Simulation summary

Ba3In2As2P2 (Cm) by DFT-r2SCAN → formation energy per atom -1.0 eV per atom